Simulation summary

At the a collision-limit estimate on ωB97M-V//PBE0-D3(BJ) level, the gas-phase reaction Fe(triaz)2 → Fe(triaz) + triaz (triaz: 1,3-diisopropyltriazenido) (remark: not checked against measurements; a ground state's spin is unsure) shows a log10 of an upper bound on the high-pressure rate constant in s⁻¹ at 200 °C of -25.3, a log10 of an upper bound on the high-pressure rate constant in s⁻¹ at 300 °C of -17.4 and a log10 of an upper bound on the high-pressure rate constant in s⁻¹ at 400 °C of -11.8.

According to ωB97X-D3(BJ), gaseous SnMe(OMe)⁻ (doublet, anion of: methoxo(methyl)tin) has a Hirshfeld atomic charge of Sn of -0.22 e, a methyl ligand Hirshfeld charge q(Me) of -0.33 e, a Hirshfeld charge of the OMe group of -0.46 e, a Hirshfeld spin population on the Sn atom of 0.86, a methyl Hirshfeld spin population of 0.07 and a Hirshfeld spin density on the methoxy group of 0.07.

At the r2SCAN+rVV10 level, P21/c monoclinic HfO2 with 12.5% Y and 6.25% Ge cation-site substitution and 3.12% compensating O-site vacancies (no applied stress, one SQS realization with cell contents Hf26Y4Ge2O62) shows an average AIM (Bader) charge of Y of 2.24 e, an average AIM (Bader) charge of Hf of 2.71 e, an average AIM (Bader) charge of Ge of 2.50 e and an average AIM (Bader) charge of O of -1.36 e.

At the G0W0@r2SCAN + r2SCAN relaxation energies level, the Sr_{Ge} defect in zinc-blende Ge0.5Si0.5 (remark: a charge may not be stable; not converged with the cell's size; not checked against measurements) shows a (−/2−) charge transition level above the VBM of 0.98 eV.

At the r2SCAN+rVV10 level, a polar o-phase (Pca21) HfO2 (111) film with 5 layers of metal ions and vacuum on both sides (polar axis [001], H2O-covered surfaces (1 H2O/45 Å² each)) (remark: not checked against measurements) shows an effective CN in cation plane 1, counted from the surface toward which the polarization points of 5.9, an effective CN in cation plane 2, counted from the surface toward which the polarization points of 6.7, an effective CN in cation plane 3, counted from the surface toward which the polarization points of 6.6, an effective CN in cation plane 4, counted from the surface toward which the polarization points of 6.5 and an effective CN in cation plane 5, counted from the surface toward which the polarization points of 6.0.

According to HSE06, Y-doped t-Hf0.5Zr0.5O2 (P42/nmc) with 6.25% cation substitution, 1.56% charge-compensating and 3.12% uncompensated O vacancies per O site (no applied stress, one SQS realization with cell contents Hf15Zr15Y2O61) (remark: not checked against measurements) has a calculated Eg (counting any defect levels) of 1.90 eV.

At the r2SCAN+rVV10 level, the reaction O-H* + O-AlEt2* → (O)2AlEt* + C2H6 (later ligand exchange; following O-H* + AlEt3 → O-AlEt2* + C2H6; the grafted Al is bonded to one O and one OH of the surface) on amorphous SiO2 with an areal OH density of 4.1 groups/nm² (1.45 nm² slab cell) (remark: one patch of a glass that a learned potential made) shows a ΔZPE‡ of -0.06 eV and a zero-point energy correction to the reaction energy to the separated products of -0.02 eV.

At the scalar-relativistic MP2 level, a pair of neutral Kr and Tl atoms in vacuum (zero of energy at infinitely separated atoms, lowest electronic state obtained) (remark: not checked against measurements) shows a two-body interaction energy at 0.5 Å separation of 3456.2 eV, a two-body interaction energy at 0.6 Å separation of 1869.7 eV, a two-body interaction energy at 0.7 Å separation of 1096.8 eV, a two-body interaction energy at 0.8 Å separation of 669.6 eV, a two-body interaction energy at 0.9 Å separation of 414.9 eV and a two-body interaction energy at 1 Å separation of 262.2 eV.

At the LDA level, the antiparallel SnSe2 (top)/HfSe2 (bottom) bilayer during a lateral shift from AbC AcB to AbC BaC stacking (stacking written from the bottom layer up, anion sites capitalized, lattice mismatch fully accommodated by strain) (remark: not checked against measurements) shows a peak interlayer shear stress (out of AbC AcB stacking) of 422 MPa.

According to PBEsol, amorphous solid W54Si36N10 (structure obtained by quenching the liquid) (remark: a learned potential made the glass) has a ρ of 13.1 g/cm^3.

According to DD-PBE0 on HSE06 geometries, the N_{i} defect in diamond (C) (charge 0, spin 1/2, about C2v symmetry, nucleus: N with 3 C at 1.27 to 1.38 Å, part of the defect, 1.27 Å from the atom with the most spin) has an isotropic ¹⁴N hfcc of -9.36 MHz, a ¹⁴N anisotropic hyperfine constant b (A∥ = a + 2b) of 0.75 MHz, a CQ(¹⁴N) of -7.19 MHz and a spin density integrated over the atom's Voronoi cell of 0.009 electrons.

At the r2SCAN level, a Zn atom (neighbours O at 1.90, 1.93, 1.98 and 2.02 Å; nearest metal Zn at 2.73 Å; 4.25 Å from the defect) at an O vacancy (charge +1; the missing O was bonded to 1 Ga and 3 Zn; nearest metals Ga at 1.7 Å, Zn at 1.8 Å, Zn at 2.8 Å, Zn at 2.8 Å and Zn at 3.1 Å) in amorphous GaZnO_x (Ga/Zn = 1/5) (remark: not checked against measurements; a learned potential made the glass; the isotropic part lacks core polarization; this form is never the stable one in HSE06) shows an isotropic part of the ⁶⁷Zn hyperfine interaction of 18.7 MHz, a principal ⁶⁷Zn HFCC (smallest in magnitude) of 17.6 MHz, a ⁶⁷Zn hyperfine principal value (intermediate in magnitude) of 17.8 MHz and a ⁶⁷Zn hyperfine principal value (largest in magnitude) of 20.8 MHz.